Relaxed structures from a DFT study of these cases:
- a Ga dangling bond (backed by three N) with added H near the interface of Si3N4 on GaN(1-100)
- a Ga dangling bond (backed by three N) near the interface of Si3N4 on GaN(1-100)

They can include metastable forms and reference structures, such as a clean host or a free molecule. Learned potentials proposed many of the starting structures, and made any amorphous part.

A periodic cell (Ga80H19N150Si50, charge +1), relaxed in r2SCAN:
299
Lattice="12.7344 0 0 0 10.3688 0 -0.7444 -0.0573 24.4299" pbc="T T T"
H 7.696 9.905 0.001
Ga 4.677 2.419 0.442
Ga 7.779 2.587 0.445
Ga 10.932 2.44 0.515
N 4.549 4.463 0.53
N 1.415 9.606 0.618
Ga 1.457 2.528 0.652
N 1.284 4.574 0.696
N 7.683 4.602 0.703
N 10.832 9.688 0.69
N 10.817 4.456 0.752
Ga 1.264 7.686 0.898
Ga 4.543 7.749 0.925
Ga 10.818 7.725 0.922
N 4.727 9.687 0.859
Ga 7.699 7.71 0.967
N 7.757 9.647 0.987
N 9.332 1.947 1.542
Ga 12.528 10.337 1.505
N 3.087 1.929 1.597
N 12.533 1.921 1.551
N 6.245 1.986 1.58
Ga 2.945 5.131 1.564
Ga 3.021 10.339 1.626
Ga 9.346 0.011 1.733
Ga 6.094 5.119 1.68
Ga 9.268 5.133 1.738
Ga 12.431 5.141 1.684
N 2.903 7.082 1.749
Ga 6.209 0.052 1.796
N 6.084 7.057 1.849
N 12.399 7.098 1.835
N 9.269 7.072 1.881
Ga 12.507 2.545 3.421
Ga 3.017 2.56 3.434
Ga 6.178 2.567 3.447
Ga 9.331 2.555 3.436
N 2.964 4.514 3.439
N 12.513 9.722 3.417
N 6.122 4.506 3.51
N 12.482 4.495 3.511
Ga 2.922 7.74 3.548
N 2.965 9.699 3.471
N 9.297 4.494 3.551
Ga 6.118 7.748 3.62
Ga 9.296 7.752 3.645
Ga 12.447 7.766 3.591
N 6.153 9.706 3.597
N 9.344 9.713 3.556
Ga 1.362 -0.002 4.353
N 1.391 1.941 4.358
N 4.585 1.922 4.408
N 7.754 1.931 4.412
N 10.929 1.929 4.391
Ga 1.362 5.136 4.387
Ga 4.53 5.144 4.413
N 1.333 7.099 4.448
Ga 4.537 10.345 4.433
Ga 10.951 10.351 4.419
Ga 7.711 5.15 4.46
Ga 10.901 5.144 4.455
N 4.489 7.101 4.52
N 7.695 7.101 4.537
N 10.89 7.1 4.535
Ga 7.754 10.353 4.471
Ga 1.372 2.55 6.22
N 1.381 4.508 6.243
Ga 1.274 7.816 6.199
N 1.364 9.736 6.216
Ga 4.586 2.548 6.25
Ga 7.751 2.566 6.266
Ga 10.927 2.559 6.251
N 4.582 4.505 6.254
N 7.725 4.514 6.294
N 10.912 4.51 6.294
Ga 10.888 7.744 6.342
Ga 4.587 7.771 6.3
Ga 7.717 7.75 6.344
N 4.522 9.695 6.284
N 7.743 9.701 6.288
N 10.946 9.7 6.263
Ga -0.213 -0.017 7.191
Ga 2.936 -0.003 7.18
Ga 6.151 -0.012 7.175
N -0.203 1.93 7.186
N 2.972 1.947 7.182
N 6.158 1.937 7.213
N 9.344 1.926 7.194
Ga 2.999 5.013 7.174
Ga -0.22 5.135 7.187
Ga 9.314 5.142 7.228
Ga 6.151 5.151 7.229
N -0.219 7.103 7.211
Ga 9.348 10.342 7.175
N 2.827 7.065 7.279
N 6.1 7.11 7.261
N 9.296 7.096 7.251
H 2.017 6.753 7.835
Ga -0.192 2.548 9.049
Ga 2.987 2.578 9.045
N -0.198 4.502 9.027
N 2.995 4.535 9.046
Ga -0.242 7.745 9.045
N -0.177 9.695 9.022
N 6.156 9.73 8.982
N 9.349 9.685 8.984
N 2.969 9.757 9.021
Ga 6.174 2.599 9.072
Ga 9.35 2.558 9.052
N 6.153 4.542 9.063
N 9.301 4.505 9.064
Ga 9.293 7.733 9.083
Ga 6.155 7.781 9.096
Ga 3.016 7.855 9.186
Ga 7.766 -0.009 9.881
Ga 4.591 0.064 9.888
N 1.376 7.109 9.933
N 10.904 7.054 9.934
Ga 10.936 10.299 9.914
Ga 1.385 -0.022 10.008
N 1.418 1.924 9.992
N 10.954 1.884 9.967
N 4.564 2.01 10.014
N 7.767 1.951 9.999
Ga 1.387 5.132 9.97
Ga 10.918 5.1 9.951
Ga 4.589 5.174 10.024
N 4.565 7.133 10.008
N 7.707 7.11 10.043
Ga 7.721 5.159 10.052
N 7.763 9.69 11.643
N 4.622 9.787 11.646
N 10.909 4.404 11.749
N 10.953 9.59 11.687
Ga 1.464 2.532 11.844
Ga 10.981 2.462 11.83
N 1.415 4.477 11.784
Ga 10.836 7.649 11.763
Ga 1.294 7.74 11.763
Ga 4.508 7.832 11.822
Ga 7.809 2.603 11.869
Ga 4.573 2.684 11.888
N 4.615 4.629 11.885
N 7.667 4.554 11.906
Ga 7.664 7.768 11.908
N 1.435 9.697 11.853
Ga 6.235 0.058 12.556
N -0.298 6.965 12.627
Ga 9.367 10.151 12.627
N -0.09 1.852 12.75
N 6.181 1.979 12.655
Ga -0.231 4.965 12.713
N 2.86 7.11 12.702
Ga 3.144 -0.024 12.774
N 9.391 1.739 12.789
Ga 9.342 4.964 12.792
Ga 2.949 5.177 12.772
N 9.281 6.947 12.767
Ga -0.227 10.25 12.76
N 6.02 7.376 12.948
N 3.039 1.936 12.976
Ga 6.135 5.306 13.056
H 6.174 2.155 13.663
N 3.85 9.173 14.141
H 11.959 9.89 14.14
Si 2.675 7.991 14.233
N 8.964 9.204 14.208
N -0.308 4.044 14.346
Si -0.291 7.424 14.299
N 9.303 3.887 14.369
N 3.171 4.353 14.416
Si 9.285 7.549 14.45
Si 5.463 8.57 14.377
N 6.374 9.987 14.381
Si 9.587 2.197 14.515
Si -0.099 2.384 14.462
N 1.062 8.457 14.607
Si 2.916 2.667 14.654
N 6.027 5.003 14.995
N 10.89 7.521 14.964
N 11.173 1.78 15.126
Si 7.883 10.051 15.194
N 1.406 2.147 15.393
N 0.3 6.285 15.407
Si 4.482 4.426 15.526
N 8.431 6.33 15.492
H 11.176 0.869 15.572
N 8.586 1.238 15.629
N 2.882 7.152 15.688
N 4.279 2.654 15.802
Si -0.354 4.827 15.849
N 5.578 7.58 15.761
Si 9.185 4.689 15.856
Si 6.771 6.317 16.043
H 10.947 7.302 15.953
Si 1.279 7.442 16.093
H 7.33 3.521 16.441
N 10.783 4.855 16.511
N 7.695 9.049 16.55
Si 4.196 7.116 16.696
H 6.717 8.822 16.701
N 2.23 0.107 16.889
N 8.251 3.568 16.878
N 4.265 5.372 16.986
Si 1.619 1.753 17.14
H 1.594 4.866 17.112
N 0.65 4.508 17.231
Si 8.648 1.892 17.301
Si 4.428 2.237 17.468
N 0.792 8.018 17.564
H 9.909 9.772 17.581
Si 1.038 9.72 17.845
N 6.615 6.258 17.898
N 12.044 9.95 17.933
N 4.786 0.595 18.024
Si 8.536 9.471 17.954
N 2.852 2.518 18.136
Si 10.863 5.346 18.122
N 3.842 8.097 18.081
Si 3.43 9.841 18.098
N 5.625 3.288 18.233
N 7.74 0.67 18.308
N 0.234 2.005 18.265
N 10.101 2.122 18.275
Si 5.374 5.089 18.25
N 10.899 7.041 18.294
Si 12.078 8.214 18.463
Si 11.499 1.05 18.702
Si 0.371 3.706 18.721
H 2.323 6.199 18.86
Si 6.21 0.273 19.029
N 9.332 5.135 18.971
N 8.46 8.082 18.968
N 11.578 4.229 19.241
N 2.085 9.847 19.233
Si 6.859 7.509 19.28
Si 9.963 3.525 19.41
Si 9.536 6.843 19.386
Si 3.415 6.997 19.412
N 6.041 9.004 19.413
N 4.756 5.849 19.705
Si 5.798 2.771 19.903
Si 2.761 2.882 19.858
N 1.571 4.166 19.913
H 7.51 4.354 19.89
N -0.152 8.361 20.074
H 5.317 8.928 20.124
N 11.038 0.451 20.356
N 6.016 1.174 20.509
N 4.315 3.264 20.502
Si 1.478 8.927 20.512
N 6.959 3.842 20.584
N 2.819 7.834 20.813
N 9.451 2.833 20.932
N 2.111 1.808 20.998
H 12.069 3.354 20.955
N 9.977 6.886 21.006
N 6.88 7.213 21.005
Si 4.774 4.797 21.11
H 10.693 6.183 21.209
Si 11.865 9.5 21.163
H 7.041 6.257 21.287
H 2.761 1.124 21.362
Si 10.617 1.705 21.549
N -0.638 2.528 21.543
Si 1.743 4.976 21.459
N 0.687 9.78 21.802
Si 8.023 3.233 21.874
N 3.343 5.212 21.875
Si 0.953 2.315 22.146
Si 5.883 1.008 22.293
N 1.147 6.386 22.352
Si 9.777 7.825 22.383
Si 6.926 8.26 22.44
H 11.551 3.886 22.476
Si 2.611 7.446 22.5
N 10.973 9.056 22.534
N 8.504 9.029 22.641
N 1.209 3.912 22.66
N 5.571 4.839 22.689
N 5.731 9.582 22.669
N 7.115 2.1 22.905
N 8.437 4.603 22.857
N 11.44 4.834 22.863
N 2.676 9.176 23.113
N 10.135 1.319 23.192
N 4.424 1.253 23.303
Si 0.319 5.189 23.418
Si 4.063 5.286 23.428
Si 9.822 10.019 23.379
Si 1.203 10.074 23.378
Si 6.981 5.33 23.524
Si 4.175 9.919 23.528
N 1.011 1.383 23.561
Si 9.94 5.154 23.576
N 9.88 6.817 23.73
N 3.732 6.917 23.681
N 6.879 7.028 23.654
H 0.009 6.814 24.077

A periodic cell (Ga80H19N150Si50, charge +1), relaxed in r2SCAN:
299
Lattice="12.7344 0 0 0 10.3688 0 -0.7444 -0.0573 24.4299" pbc="T T T"
H 7.713 9.914 -0.001
Ga 4.687 2.427 0.447
Ga 7.787 2.595 0.449
Ga 10.944 2.448 0.523
N 4.559 4.471 0.537
N 1.426 9.612 0.625
Ga 1.469 2.535 0.659
N 1.292 4.581 0.706
N 7.695 4.609 0.71
N 10.847 9.695 0.698
N 10.83 4.464 0.762
Ga 1.276 7.693 0.91
Ga 10.839 7.732 0.933
Ga 4.557 7.755 0.931
N 4.737 9.694 0.863
Ga 7.716 7.718 0.965
N 7.772 9.657 0.986
N 9.342 1.957 1.547
Ga 12.543 10.346 1.511
N 3.098 1.937 1.603
N 12.545 1.93 1.562
N 6.256 1.996 1.583
Ga 2.955 5.139 1.575
Ga 3.034 10.346 1.634
Ga 9.357 0.02 1.734
Ga 6.105 5.13 1.688
Ga 9.279 5.141 1.743
Ga 12.443 5.15 1.699
Ga 6.223 0.062 1.795
N 2.913 7.089 1.756
N 6.106 7.067 1.843
N 9.287 7.08 1.884
N 12.415 7.109 1.864
Ga 3.031 2.57 3.442
Ga 9.337 2.567 3.439
Ga 12.524 2.555 3.432
N 2.973 4.524 3.45
N 12.528 9.735 3.429
Ga 6.184 2.579 3.452
N 6.13 4.517 3.517
N 12.493 4.508 3.529
N 2.98 9.705 3.477
N 9.308 4.507 3.56
Ga 2.947 7.743 3.559
Ga 6.131 7.76 3.616
Ga 9.307 7.761 3.641
Ga 12.482 7.786 3.62
N 6.17 9.721 3.592
N 9.358 9.721 3.558
Ga 1.384 0 4.366
Ga 4.556 -0.01 4.44
Ga 10.961 0.002 4.408
N 1.403 1.946 4.369
N 4.595 1.94 4.415
N 7.764 1.943 4.416
N 10.937 1.943 4.394
Ga 1.381 5.143 4.406
Ga 4.54 5.163 4.433
Ga 7.763 -0.004 4.471
Ga 10.906 5.144 4.467
Ga 7.714 5.163 4.465
N 1.356 7.113 4.503
N 4.526 7.117 4.5
N 7.714 7.115 4.535
N 10.908 7.116 4.568
H 12.426 6.783 6.119
Ga 1.403 2.552 6.231
N 1.389 9.737 6.231
Ga 4.582 2.581 6.26
Ga 7.745 2.58 6.268
Ga 10.926 2.551 6.256
N 1.391 4.509 6.265
N 4.557 4.53 6.276
N 7.725 4.525 6.297
N 10.915 4.508 6.311
Ga 1.5 7.818 6.287
Ga 4.566 7.764 6.319
Ga 7.693 7.762 6.344
Ga 10.749 7.842 6.338
N 4.548 9.717 6.272
N 7.751 9.713 6.288
N 10.938 9.743 6.27
N -0.207 7.049 7.109
Ga -0.19 -0.018 7.183
Ga 2.972 0.004 7.189
Ga 6.149 -0.001 7.171
Ga 9.329 0.005 7.189
N -0.194 1.931 7.191
N 2.984 1.947 7.191
N 9.34 1.943 7.202
N 6.16 1.95 7.215
Ga -0.201 4.993 7.245
Ga 9.307 5.139 7.237
Ga 2.978 5.153 7.214
Ga 6.139 5.164 7.232
N 2.983 7.11 7.238
N 6.126 7.117 7.258
N 9.273 7.098 7.268
Ga 2.987 2.587 9.042
N -0.186 9.666 9.003
N 2.962 9.714 9.011
N 6.151 9.729 8.978
N 9.338 9.684 8.985
Ga -0.19 2.511 9.072
Ga 6.164 2.598 9.074
Ga 9.341 2.558 9.063
N -0.208 4.468 9.071
N 2.986 4.536 9.058
N 6.146 4.54 9.067
N 9.291 4.505 9.072
Ga -0.256 7.742 9.088
Ga 9.261 7.736 9.097
Ga 2.967 7.764 9.057
Ga 6.129 7.776 9.088
Ga 4.571 0.039 9.88
Ga 7.749 -0.011 9.886
N 10.891 7.041 9.914
N 1.339 7.087 9.914
Ga 10.924 10.288 9.913
N 1.422 1.9 9.995
N 7.761 1.949 10.005
N 10.946 1.868 9.974
N 4.556 1.996 10.014
Ga 1.389 5.123 9.979
Ga 10.901 5.083 9.966
Ga 4.581 5.176 10.028
N 4.533 7.128 9.991
N 7.688 7.107 10.05
Ga 1.404 10.319 9.997
Ga 7.704 5.155 10.058
N 7.757 9.685 11.645
N 4.616 9.781 11.645
Ga 1.292 7.73 11.749
N 10.947 9.576 11.682
Ga 1.462 2.518 11.847
Ga 10.976 2.451 11.84
N 10.9 4.394 11.759
N 1.409 4.465 11.791
Ga 10.829 7.638 11.764
Ga 4.49 7.824 11.794
N 1.427 9.685 11.847
Ga 7.801 2.597 11.874
Ga 4.567 2.674 11.883
N 7.66 4.548 11.912
N 4.61 4.62 11.888
Ga 7.647 7.764 11.912
Ga 6.225 0.051 12.555
N -0.304 6.955 12.622
Ga 9.36 10.143 12.628
N 6.174 1.972 12.658
Ga -0.234 4.954 12.718
N 2.849 7.101 12.695
N 9.386 1.73 12.794
N -0.094 1.843 12.754
Ga 9.332 4.957 12.8
Ga 2.945 5.167 12.774
N 9.274 6.94 12.762
Ga -0.23 10.239 12.757
Ga 3.14 10.336 12.771
N 6.001 7.37 12.941
N 3.034 1.926 12.98
Ga 6.122 5.301 13.057
H 6.164 2.148 13.665
N 3.841 9.166 14.14
H 11.943 9.88 14.133
Si 2.668 7.983 14.228
N 8.958 9.198 14.21
Si -0.295 7.416 14.294
N 9.3 3.88 14.376
N -0.315 4.036 14.352
N 3.167 4.347 14.42
Si 9.279 7.543 14.448
Si 5.453 8.56 14.369
N 6.367 9.977 14.379
Si 9.583 2.189 14.52
Si -0.103 2.376 14.468
N 1.055 8.452 14.603
Si 2.913 2.661 14.657
N 6.022 4.999 14.997
N 10.885 7.512 14.958
N 11.169 1.771 15.131
Si 7.874 10.045 15.194
N 1.403 2.144 15.398
N 0.296 6.28 15.406
Si 4.478 4.422 15.53
N 8.427 6.325 15.491
H 11.172 0.859 15.575
N 8.581 1.231 15.632
N 2.876 7.147 15.685
N 4.276 2.65 15.806
N 5.571 7.575 15.757
Si 9.182 4.684 15.861
Si -0.357 4.823 15.853
H 10.943 7.292 15.947
Si 6.766 6.314 16.042
Si 1.273 7.441 16.091
H 7.327 3.518 16.45
N 10.78 4.855 16.516
N 7.687 9.045 16.552
Si 4.191 7.114 16.694
H 6.709 8.818 16.703
N 2.23 0.107 16.892
N 8.25 3.564 16.884
N 4.261 5.37 16.989
Si 1.619 1.754 17.147
H 1.592 4.868 17.115
N 0.649 4.51 17.236
Si 8.647 1.888 17.305
Si 4.428 2.237 17.473
N 0.789 8.018 17.563
H 9.907 9.767 17.576
Si 1.038 9.719 17.847
N 6.614 6.257 17.898
N 12.044 9.95 17.939
N 4.786 0.595 18.029
Si 8.534 9.467 17.953
N 2.852 2.519 18.142
Si 10.862 5.347 18.127
N 3.841 8.096 18.08
Si 3.431 9.841 18.1
N 5.625 3.288 18.237
N 7.74 0.667 18.311
N 0.235 2.006 18.271
N 10.101 2.121 18.279
Si 5.373 5.09 18.252
N 10.899 7.042 18.302
Si 12.078 8.215 18.469
Si 11.501 1.051 18.707
Si 0.373 3.708 18.727
H 2.324 6.2 18.867
Si 6.21 0.273 19.034
N 9.331 5.136 18.977
N 8.459 8.08 18.97
N 11.578 4.229 19.244
N 2.086 9.846 19.235
Si 6.858 7.508 19.282
Si 9.964 3.525 19.414
Si 9.536 6.844 19.394
Si 3.417 6.999 19.415
N 6.038 9.003 19.416
N 4.76 5.851 19.708
Si 5.801 2.773 19.907
Si 2.764 2.886 19.864
N 1.572 4.17 19.921
H 7.513 4.358 19.894
N -0.148 8.362 20.079
H 5.318 8.928 20.131
N 11.044 0.455 20.363
N 6.02 1.177 20.512
N 4.319 3.268 20.507
Si 1.482 8.928 20.517
N 6.963 3.845 20.589
N 2.824 7.837 20.818
N 9.455 2.835 20.937
N 2.115 1.811 21.005
H 12.075 3.358 20.959
N 9.979 6.888 21.014
N 6.883 7.216 21.009
Si 4.781 4.801 21.116
H 10.697 6.187 21.216
Si 11.872 9.504 21.168
H 7.05 6.261 21.292
H 2.766 1.129 21.369
Si 1.749 4.98 21.468
Si 10.623 1.709 21.556
N -0.633 2.534 21.55
N 0.694 9.782 21.807
Si 8.029 3.237 21.879
N 3.35 5.216 21.882
Si 0.958 2.319 22.153
Si 5.889 1.012 22.298
N 1.155 6.391 22.363
Si 9.785 7.829 22.391
Si 6.935 8.266 22.442
H 11.56 3.892 22.481
Si 2.619 7.451 22.506
N 10.982 9.06 22.541
N 8.513 9.034 22.647
N 1.216 3.916 22.67
N 5.579 4.844 22.694
N 5.739 9.587 22.672
N 7.122 2.105 22.91
N 8.447 4.606 22.864
N 11.449 4.839 22.87
N 2.684 9.182 23.118
N 10.144 1.325 23.2
N 4.431 1.259 23.308
Si 0.327 5.193 23.428
Si 4.072 5.292 23.435
Si 9.832 10.024 23.386
Si 1.211 10.079 23.384
Si 6.991 5.335 23.529
Si 4.183 9.925 23.533
N 1.016 1.388 23.567
Si 9.951 5.16 23.584
N 9.896 6.823 23.74
N 3.742 6.925 23.686
N 6.895 7.032 23.654
H 0.012 6.82 24.093

A periodic cell (Ga80H19N150Si50, charge -1), relaxed in r2SCAN:
299
Lattice="12.7344 0 0 0 10.3688 0 -0.7444 -0.0573 24.4299" pbc="T T T"
Ga 4.68 2.425 0.453
Ga 10.94 2.445 0.531
Ga 7.783 2.592 0.454
N 4.551 4.471 0.529
N 1.419 9.608 0.611
Ga 1.461 2.531 0.666
N 1.286 4.575 0.702
N 7.688 4.607 0.696
N 10.837 9.691 0.688
N 10.824 4.462 0.754
Ga 1.272 7.69 0.926
Ga 4.545 7.75 0.939
Ga 10.836 7.727 0.941
N 4.735 9.69 0.851
Ga 7.71 7.717 0.958
N 7.766 9.655 0.975
N 9.336 1.95 1.538
Ga 12.533 10.335 1.523
N 3.094 1.933 1.595
N 12.537 1.922 1.553
N 6.251 1.99 1.574
Ga 2.944 5.138 1.59
Ga 3.031 10.34 1.639
Ga 9.352 0.013 1.739
Ga 6.1 5.127 1.688
Ga 9.272 5.137 1.744
Ga 12.44 5.148 1.709
Ga 6.218 0.054 1.797
N 2.906 7.089 1.762
N 6.103 7.063 1.827
N 9.275 7.076 1.87
N 12.413 7.106 1.86
Ga 12.518 2.55 3.438
Ga 3.02 2.567 3.447
Ga 9.336 2.554 3.448
N 2.964 4.519 3.445
N 12.519 9.717 3.408
Ga 6.177 2.568 3.457
N 6.126 4.505 3.505
N 9.299 4.492 3.545
N 12.488 4.499 3.52
N 2.977 9.697 3.46
N 9.351 9.713 3.549
Ga 2.92 7.733 3.596
Ga 6.13 7.749 3.612
Ga 9.305 7.75 3.643
Ga 12.489 7.758 3.648
N 6.166 9.711 3.583
N 1.397 1.944 4.347
Ga 1.373 -0.007 4.358
N 4.589 1.921 4.4
N 7.758 1.929 4.409
N 10.932 1.918 4.385
Ga 1.366 5.161 4.431
Ga 4.534 5.153 4.432
Ga 4.545 10.339 4.443
Ga 10.963 10.338 4.426
Ga 10.902 5.141 4.466
Ga 7.712 5.15 4.465
N 1.349 7.114 4.529
N 4.533 7.104 4.472
N 7.709 7.101 4.521
N 10.887 7.094 4.517
Ga 7.76 10.35 4.473
Ga 1.382 2.542 6.23
N 1.372 9.754 6.173
Ga 10.926 2.538 6.257
Ga 4.576 2.553 6.257
Ga 7.746 2.561 6.273
N 1.375 4.485 6.255
N 4.569 4.491 6.256
N 7.719 4.506 6.289
N 10.889 4.475 6.285
Ga 4.558 7.732 6.305
Ga 7.719 7.747 6.341
Ga 10.887 7.72 6.337
N 4.542 9.697 6.265
N 7.75 9.7 6.282
N 10.949 9.686 6.261
Ga 1.366 7.771 6.439
N -0.206 1.912 7.182
N 2.976 1.931 7.178
N 6.157 1.931 7.212
N 9.338 1.913 7.197
Ga 2.977 5.113 7.195
Ga 9.308 5.138 7.223
Ga 12.502 5.099 7.19
Ga 6.133 5.158 7.218
N 3.033 7.019 7.173
N 12.432 7.013 7.185
N 6.14 7.109 7.24
N 9.289 7.089 7.244
Ga -0.186 10.323 7.191
Ga 2.937 10.341 7.178
Ga 6.142 10.345 7.167
Ga 9.354 10.328 7.176
H 1.378 8.414 8.088
Ga -0.202 2.519 9.049
Ga 2.981 2.567 9.033
N -0.219 4.461 9.033
Ga -0.157 7.748 8.983
Ga 2.842 7.783 8.967
N -0.231 9.728 9.049
N 6.154 9.723 8.978
N 9.331 9.678 8.986
N 3.001 9.766 9.029
Ga 6.158 2.601 9.065
Ga 9.338 2.56 9.05
N 2.977 4.507 9.051
N 6.136 4.543 9.058
N 9.288 4.506 9.064
Ga 9.294 7.722 9.076
Ga 6.106 7.766 9.071
Ga 4.582 0.047 9.881
Ga 7.75 -0.018 9.87
Ga 10.917 5.113 9.938
N 10.909 7.061 9.923
Ga 10.909 10.3 9.921
N 1.412 1.905 9.994
N 7.755 1.949 9.998
N 10.928 1.885 9.976
N 4.562 2.004 10.017
Ga 1.37 5.103 9.968
Ga 4.553 5.197 9.999
Ga 7.701 5.165 10.036
N 1.339 7.024 10.012
N 4.491 7.144 9.955
N 7.684 7.112 10.035
Ga 1.394 10.318 9.976
N 7.752 9.692 11.644
Ga 10.837 7.645 11.74
N 10.934 9.589 11.701
N 4.618 9.784 11.652
Ga 1.453 2.515 11.834
Ga 10.966 2.469 11.822
N 10.895 4.41 11.751
N 1.401 4.451 11.801
Ga 1.289 7.721 11.761
Ga 4.472 7.822 11.752
Ga 7.792 2.604 11.854
Ga 4.563 2.686 11.868
N 4.601 4.632 11.878
N 7.653 4.557 11.902
Ga 7.642 7.767 11.885
N 1.426 9.686 11.853
Ga 6.221 0.059 12.547
N -0.316 6.962 12.649
Ga 9.351 10.15 12.625
N 6.169 1.981 12.654
Ga -0.24 4.965 12.706
N 2.855 7.106 12.721
Ga -0.235 10.245 12.742
N 9.375 1.742 12.792
N -0.106 1.85 12.752
Ga 9.328 4.971 12.779
Ga 2.935 5.173 12.761
N 9.266 6.953 12.766
Ga 3.131 10.333 12.76
N 5.988 7.38 12.929
N 3.033 1.928 12.98
Ga 6.111 5.313 13.03
H 6.163 2.162 13.66
H 11.975 9.899 14.14
Si 2.665 7.992 14.233
N 3.83 9.183 14.159
N 8.96 9.213 14.219
Si -0.309 7.426 14.308
Si 5.443 8.564 14.348
N 9.292 3.894 14.37
N -0.32 4.044 14.351
N 3.161 4.352 14.417
Si 9.275 7.555 14.439
N 6.361 9.981 14.375
Si 9.573 2.203 14.506
Si -0.114 2.383 14.454
Si 2.908 2.664 14.641
N 1.05 8.454 14.625
N 6.016 5.005 14.988
N 10.874 7.526 14.977
N 11.158 1.785 15.131
Si 7.864 10.053 15.188
N 1.396 2.15 15.394
N 0.278 6.29 15.429
H 11.159 0.857 15.539
Si 4.472 4.428 15.519
N 8.421 6.336 15.497
N 8.569 1.245 15.629
N 2.87 7.15 15.694
N 4.271 2.656 15.803
Si -0.366 4.825 15.848
N 5.569 7.583 15.751
Si 9.174 4.696 15.852
Si 6.757 6.317 16.026
H 10.923 7.304 15.964
Si 1.269 7.445 16.095
H 7.322 3.528 16.45
N 10.771 4.856 16.516
N 7.674 9.061 16.554
Si 4.19 7.121 16.688
H 6.699 8.815 16.692
N 2.226 0.114 16.894
N 8.245 3.576 16.884
N 4.261 5.376 16.985
Si 1.613 1.762 17.135
H 1.582 4.868 17.108
N 0.642 4.506 17.233
Si 8.644 1.898 17.294
Si 4.421 2.245 17.466
N 0.793 8.023 17.573
H 9.9 9.777 17.569
Si 1.036 9.724 17.848
N 6.607 6.265 17.897
Si 8.527 9.477 17.948
N 12.041 9.953 17.938
N 4.782 0.603 18.024
N 2.845 2.523 18.14
Si 10.857 5.35 18.122
N 3.842 8.103 18.08
Si 3.428 9.847 18.097
N 5.619 3.294 18.234
Si 5.368 5.096 18.248
N 7.739 0.68 18.311
N 0.231 2.008 18.27
N 10.097 2.126 18.275
N 10.9 7.044 18.302
Si 12.079 8.217 18.467
Si 11.496 1.054 18.702
Si 0.367 3.709 18.724
H 2.32 6.207 18.858
Si 6.207 0.281 19.026
N 9.328 5.141 18.978
N 8.461 8.087 18.963
N 11.574 4.233 19.242
N 2.085 9.854 19.236
Si 6.859 7.514 19.27
Si 9.96 3.528 19.411
Si 9.534 6.849 19.391
Si 3.412 7.004 19.41
N 6.042 9.011 19.407
N 4.748 5.85 19.705
Si 5.798 2.778 19.902
Si 2.758 2.891 19.861
N 1.567 4.176 19.915
H 7.512 4.359 19.889
N -0.151 8.366 20.078
H 5.33 8.936 20.13
N 11.036 0.454 20.357
N 6.012 1.181 20.506
N 4.314 3.269 20.501
Si 1.479 8.935 20.517
N 6.964 3.843 20.581
N 2.818 7.838 20.813
N 9.452 2.837 20.932
N 2.114 1.821 21.008
H 12.065 3.366 20.962
N 9.975 6.892 21.01
N 6.877 7.22 20.995
Si 4.766 4.803 21.114
H 10.684 6.182 21.217
Si 11.866 9.505 21.166
H 7.013 6.262 21.282
H 2.778 1.161 21.391
N -0.637 2.531 21.537
Si 1.736 4.987 21.467
Si 10.617 1.709 21.552
N 0.687 9.788 21.804
Si 8.025 3.238 21.877
N 3.338 5.208 21.882
Si 0.95 2.327 22.154
Si 5.883 1.014 22.294
N 1.149 6.4 22.356
Si 9.78 7.828 22.391
Si 6.931 8.267 22.435
H 11.552 3.902 22.479
Si 2.611 7.46 22.506
N 10.976 9.059 22.535
N 8.508 9.035 22.634
N 1.197 3.926 22.663
N 5.571 4.851 22.684
N 5.734 9.588 22.66
N 7.116 2.106 22.902
N 8.442 4.61 22.854
N 11.44 4.849 22.859
N 2.68 9.19 23.103
N 10.136 1.323 23.19
N 4.425 1.259 23.297
Si 0.317 5.206 23.435
Si 4.063 5.294 23.435
Si 9.828 10.024 23.386
Si 1.204 10.083 23.384
Si 6.985 5.335 23.523
Si 4.18 9.925 23.529
N 1.01 1.392 23.562
Si 9.945 5.161 23.585
N 6.889 7.033 23.641
N 9.89 6.824 23.737
N 3.733 6.928 23.682
H 0.008 6.794 24.106
H 6.966 9.861 24.421
